Calculated properties

We ran DFT (r2SCAN) on a Zn atom (bonded to 4 O; 3.32 Å from the defect) at an O vacancy (charge +2; the missing O was bonded to 1 In and 3 Zn; nearest metals Zn at 2.2 Å, In at 2.3 Å, Zn at 2.3 Å, Zn at 2.5 Å and Zn at 3.3 Å) in amorphous In-Zn oxide (In:Zn = 1:5) (remark: not checked against measurements; a learned potential made the glass; without the cell's charged background, about 0.2 eV higher per unit of positive charge; with the core hole its sign may differ) and found that its ΔE_B(Zn 1s, initial state) with respect to the pristine-film Zn average is 0.01 eV and its initial-state Zn 1s core-level shift (CLS) from the same atom's binding energy in the pristine structure is -0.38 eV.
We ran RPBE on rescaled rev-vdW-DF2 geometries on O penetration into C49-TiSi2 through its Si-terminated (021) surface (axes a < c < b, the most weakly bound atom of an adsorbed layer of 9.8 O atoms/nm² (8 per cell), with the others left on the surface, from its most stable site up to 2.37 Å deep to that 2.37 to 4.73 Å deep) (remark: not checked against measurements; the real surface would probably be partly covered by its own adatoms; the layer reconstructs the surface, and other reconstructions may be lower; a whole plane shifted sideways, so it may depend on the slab's size; metastable, as a structure with another adatom moved lies over 1 eV lower) and found that its overall activation barrier E_a (not ZPE-corrected) is 1.62 eV.
When the Ni_B defect in cubic BAs (lowest-energy configuration for each charge state) is calculated with hybrid DFT (HSE06) (remark: not checked against measurements), the formation energy change ΔE_form at the VBM for defect charge -1 and a -1.5% hydrostatic change in cell volume is 153 meV, the formation energy change ΔE_form at the VBM for defect charge -1 and a +1.5% hydrostatic change in cell volume is -151 meV, the formation energy relative to the unstrained crystal at -2% biaxial strain in the (001) plane, most stable orientation, defect charge -1, Fermi energy at the valence band edge is 124 meV, the formation energy relative to the unstrained crystal at +2% biaxial strain in the (001) plane, most stable orientation, defect charge -1, Fermi energy at the valence band edge is -586 meV, the formation enthalpy change of the defect in charge state -1 with uniaxial loading along [110] to -1% strain, preferred orientation, Fermi energy at the valence-band edge is -25 meV and the formation enthalpy change of the defect in charge state -1 with uniaxial loading along [110] to +1% strain, preferred orientation, Fermi energy at the valence-band edge is -190 meV.
We ran hybrid DFT (HSE06) on the Al_Hf defect in orthorhombic HfO2 in Pca2_1 (total magnetization (μB): 1 for q = 0, 0 for q = -1) (remark: the same atoms are lower as another defect; from an extrapolated curve; such values missed their lab check) and found that its energy released on relaxing charge state 0 from the equilibrium geometry of charge state -1 to its own is 1.26 eV and its S_HR in charge state 0, from the geometry of charge state -1 is 40.